Simulation summary

crystal  case  method  remark  electron energy at the peak of the ionisation cross section [eV]
gaseous MeNO2  name: nitromethane  binary-encounter-Bethe (BEB) theory on Hartree-Fock orbitals with an ωB97M-V threshold  not checked against measurements  96